Task: estimate the Boltzmann equation in PET-MAD, on a structure that the potential relaxed and DFT didn't result for Mg₂ZnS₃ (Cc) (temperature: 300).
Answer: isotropic average of the lattice thermal conductivity κ_l at room temperature from MLP-based BTE calculations 14.57 W/m-K, largest principal value of the lattice thermal conductivity tensor at room temperature (machine learning interatomic potential, phonon BTE) 16.05 W/m-K, κ_L along the lowest-κ direction at room temperature (MLIP, BTE) 12.28 W/m-K, ratio of κ_L along the most conductive direction to that along the least conductive at room temperature (Boltzmann transport, ML interatomic potential) 1.31, MLIP-BTE average κ_lat at room temperature with no isotope scattering 15.24 W/m-K and average fractional linewidth Γ/ω at room temperature from the phonon BTE with an ML potential 0.70 %

Q: What does r2SCAN give for UCo₂Ga (P6₃/mmc)?
A: The crystallographic density D_x is 11.51 g/cm3, the decomposition energy (negative if stable) is 61 meV/atom, the cohesion energy is 4.62 eV/atom and the DOS at E_F is 1.13 per eV per atom.

Q: What does HSE06 give for Cu₂HfSe₃ (C2/m)?
A: The calculated direct gap E_g^dir is 1.48 eV and the calculated energy gap including spin-orbit interaction is 1.21 eV.

Task: estimate the perturbation theory (r2SCAN) result for AgGaTeS (Cc).
Answer: high-frequency dielectric constant used as input to AMSET 8.1